Computed values

Compound  Symmetry  Case  Functional  Remark  Result
tetragonal Al₇P₂As₅  I4̄m2  neutral point defect Al_As (site 2 of 3), relative to the pure elements, supercell of 70 atoms  r2SCAN+D4  doubtful: it includes the strain energy of another functional's geometry  formation energy E_f 4.3 eV
monoclinic TiMo₈  C2/m  -  GGA-PBEsol  -  Debye characteristic temperature from elastic data 455.9 K
tetragonal Mn₃Co₅Ni₂  P4/mmm  -  GGA-PBEsol  not the ground state  elastic stiffness c44 185.2 GPa; largest atomic spin magnetic moment 1.647 Bohr magnetons; Poisson's ratio (Hill) 0.268
orthorhombic Y₃Ir₂Pd  Cmmm  point defect Co_Ir, 25% Co-doped  HSE  -  DOS near EF (about ±0.4 eV) 0.390 states/eV per atom; spin polarisation of the electronic states near the Fermi level 7.33 %; net μ_spin per cell 1.689 Bohr magnetons; largest atomic spin magnetic moment 1.854 Bohr magnetons
trigonal AgInP₂Se₆  P3̄1c  two-dimensional crystal, 1L  r2SCAN+rVV10  -  electron affinity χ 4.3 eV
lacunar spinel V4GaSe8  F-43m  (001) surface, 10.0 Å film  r²SCAN  doubtful: the cells may differ in a second way, such as a distortion that only some of them made, so their differences needn't come from the stated change  largest atomic spin magnetic moment 1.855 Bohr magnetons
Zr2TaS6  C2/m  -  vdW-DF-C09  -  DOS near EF (about ±0.2 eV) 0.341 states/eV per atom
tetragonal LaFeSi₃  I4mm  -  LDA  -  DOS near EF (about ±0.2 eV) 0.456 states/eV per atom
Ba2ZnBi2  C2/c  Sb substituting for Zn, 1 in 6  r2SCAN+D3(BJ)  -  substitutional energy 1.6 eV
NbMnRu2  C2/m  -  HSE  -  calculated band gap Eg 0.0 eV
cubic Cr₂FeAl  F4̄3m  neutral point defect V_Cr (next to 4 Cr and 4 Fe), 32 atoms per supercell  GGA-PBEsol  doubtful  DOS near EF (about ±0.4 eV) 0.924 states/eV per atom; spin polarisation of the electronic states near the Fermi level -47.73 %; net μ_spin per cell 13.44 Bohr magnetons; largest atomic spin magnetic moment 1.742 Bohr magnetons
triclinic La₆Ge₂AsTe₃  P1̄  neutral point defect V_La (next to 2 As, 1 Ge and 3 Te), relative to the pure elements, supercell of 36 atoms  r²SCAN  -  formation energy E_f 4.2 eV
hexagonal Ni₂Sn₃  P6₃/mmc  neutral point defect V_Ni, 30 atoms per supercell  r2SCAN+SOC  -  DOS near EF (about ±0.4 eV) 0.348 states/eV per atom
orthorhombic V₃Rh₅  Amm2  -  SevenNet-l3i5 (machine-learned potential)  -  heat of formation -0.4 eV atom⁻¹
tetragonal Mg₆AuGa(100) slab  I4/mmm  d_slab = 7.4 Å  r²SCAN  -  DOS near EF (about ±0.2 eV) 0.328 states/eV per atom
tetragonal NbRh₄Al₅  P4/mmm  -  PET-MAD-S 1.6 (machine-learned potential)  -  lowest optical phonon frequency at Γ (imaginary shown as negative) 74.18 cm⁻¹
tetragonal Co₄PdAl₅(110) slab  P4/mmm  d_slab = 6.0 Å  HISS  -  calculated band gap Eg 0.0 eV
hexagonal ZrNbAlC  P6₃mc  point defect Ta_Nb, 1/8 substitution  PBEsol+DMFT  -  largest persistent d-electron local moment in the paramagnet 0.057 Bohr magnetons; max. instantaneous d moment 1.691 Bohr magnetons
tetragonal MgLaZnIn₂  I4̄m2  neutral point defect V_Zn, 25 atoms per supercell  r2SCAN+SOC  -  DOS near EF (about ±0.4 eV) 0.416 states/eV per atom
cubic AuInSb(110) slab  F4̄3m  d_slab = 9.4 Å  GGA-PBEsol  doubtful  DOS near EF (about ±0.2 eV) 0.515 states/eV per atom
monoclinic Cd₄Hg₄S₅Te₃  Pm  -  r²SCAN  -  calculated HOMO-LUMO energy gap ΔEHL 0.000 eV
orthorhombic ordered Si₀.₅Ge₀.₅  Pnnm  point defect As_Ge, 1/16 substitution  HSE  doubtful: it includes the strain energy of another functional's geometry  substitutional energy 0.8 eV
monoclinic Ba₃In₂As₂P₂  Cm  -  GGA-PBEsol  -  volume per atom 29 Å^3/atom
monoclinic Pd₂Au₂Ag₃  C2/m  -  r²SCAN  -  DOS near EF (about ±0.2 eV) 0.287 states/eV per atom